Simulation summary

Compound; System; Functional; Remark; E_B(Cl 2p3/2) (adsorbate-free surface E_vac = 0, calibrated to one experimental line) [eV]
amorphous HfO2 with a surface fluorine density of 6.7 nm⁻²; "Cl atom (in Cl3Si; bonded to Si; one of 3 alike) of reacted SiCl4 (split into Cl3Si (on O) and Cl (on Hf)), θ = 0.84 nm⁻²"; PBEsol ΔSCF on r²SCAN+rVV10 geometries; "its lab check passed, but had no case like this; one small patch, and a learned potential made the glass; the surface is metastable, as it has a lower form; other products may be lower"; 205.60